one Mg atom filling a single Al vacancy in the top atomic layer of the Al-terminated (100) facet of NiAl by BEEF-vdW on rescaled rev-vdW-DF2 geometries (remark: the same calculation in rev-vdW-DF2 missed its lab check on pure metals) → E_seg (vs. equivalent site 5.7 Å deep, negative when this site is preferred) -1.20 eV
Au (gold) (Fm-3m, No. 225), Mg on Au's site at the coherent twin boundary on (111) by PBEsol on rescaled r2SCAN geometries (VASP) (remark: not checked against measurements) → segregation energy at the site closest to the fault plane (negative = bound) -0.007 eV, E_seg at the most stable site near the fault, negative for binding -0.012 eV
Ti (titanium) (P63/mmc, No. 194), Co on Ti's site at the I2 stacking fault on (0001) by r²SCAN (remark: not checked against measurements; a lower structure may be missing; this method probably overstates the magnetism) → segregation energy at the site closest to the fault plane (negative = bound) -0.218 eV
GaSb (gallium antimonide) (F-43m, No. 216), Be on Ga's site at the coherent twin boundary on (111), a rotation twin, charge -1 by r²SCAN (remark: not checked against measurements) → dopant segregation energy at the site closest to the fault plane, taken from the side of the polar fault with the lower dopant energy, negative values meaning segregation is favored 0.039 eV, dopant segregation energy at the most favorable site near the fault, taken from the side of the polar fault with the lower dopant energy, negative values meaning segregation is favored 0.008 eV
Ag (elemental silver) (Fm-3m, No. 225), Pb on Ag's site at the coherent twin boundary on (111) by RPBE on rescaled r2SCAN geometries (VASP) (remark: not checked against measurements) → segregation energy at the site closest to the fault plane (negative = bound) -0.016 eV
one H atom filling a single Si vacancy in the top atomic layer of the Si-terminated (011) facet of IrSi, axes b < a < c, H sits at the side of the vacancy, whose formation is included by RPBE on rescaled rev-vdW-DF2 geometries (remark: the same calculation in rev-vdW-DF2 missed its lab check on pure metals; reference state: a whole plane shifted sideways, so it may depend on the slab's size) → E_seg (vs. equivalent site 4.5 Å deep, negative when this site is preferred) -1.11 eV
single Mo-for-Co substitution 1.9 Å under the mixed Co–Si termination of CoSi2(110), Mo relaxes off the site by RPBE on rescaled rev-vdW-DF2 geometries (remark: the same calculation in rev-vdW-DF2 missed its lab check on pure metals; metastable, as the impurity lies lower away from the site; reference state: metastable, as the impurity lies lower away from the site) → E_seg (vs. equivalent site 3.8 Å deep, negative when this site is preferred) -0.29 eV
SiC (silicon carbide) (P63mc, No. 186), O on C's site at the quadruple Shockley stacking fault (4,4) on (0001), 4H polytype, Zhdanov numbers counted towards the Si face, charge 0 by PBEsol on rescaled r2SCAN geometries (VASP) (remark: not checked against measurements; a lower structure may be missing) → E_seg (site nearest the SF plane vs. bulk k site, negative = bound) -0.029 eV, segregation energy E_seg from the bulk cubic (k) site to the most favourable site near the fault (negative for binding) -0.459 eV